DFT results

We ran DFT (PBEsol) on the AuLiC2 (11-20) surface in P-6m2, no. 187 (5.6 Å thick) and found that its CBM depth below vacuum is 4.41 eV.
We ran HSE06 hybrid DFT on the ZnYSbO (100) surface in P4/nmm, no. 129 (4.0 Å thick) and found that its CBM depth below vacuum is 2.75 eV.